DFT results

Si(100)-(2×1), with one H on each dimer atom, etch step (*Si)SiF3 + HCl(g) → *SiH + SiClF3(g) (HCl breaking the last Si-Si back bond; once the site has reacted with 2 HF), 1.18 nm² cell by ωB97M-V//r2SCAN+rVV10 with a CCSD(T) cluster correction (remark: not checked against measurements) → E$_{ads}$ before reaction (negative = bound) -0.19 eV
amorphous SiO2 with 4.1 Si-CH3 per nm², etch step (*O)2Si(CH3)2 + H2O(g) → (*O)2Si(CH3)(OH) + CH4(g) (H2O replacing CH3), at the Si that starts bonded to O at 1.64, O at 1.65, C at 1.84 and C at 1.85 Å, whose 1.85 Å bond breaks, 1.45 nm² cell by HSE06-D3(BJ)//r2SCAN+rVV10 with a CCSD(T) cluster correction (remark: not checked against measurements; one patch of a glass that a learned potential made; one site of one small amorphous model) → adsorption energy E$_{ads}$ before reaction (negative = exothermic) -0.33 eV
Si$_{0.5}$Ge$_{0.5}$(100)(2×1) with one F per dimer atom, etch step F2(g) → F (on a further Ge) + F (on its neighbour Ge and a further Ge), with the surface's Ge-Ge parted (the first reaction of F2 near the Si-Ge back bond of (*Ge)2SiF2; once the site has reacted with 1 F2), at a site where one Ge atom starts bonded to Si at 2.37, Ge at 2.43, Ge at 2.44, Ge at 2.44 Å, 1.22 nm² cell by rev-vdW-DF2//r2SCAN+rVV10 (remark: not checked against measurements; one random arrangement of the alloy) → E$_{ads}$ before reaction (negative = bound) -0.14 eV, energy change from the separated reactants to the product -4.48 eV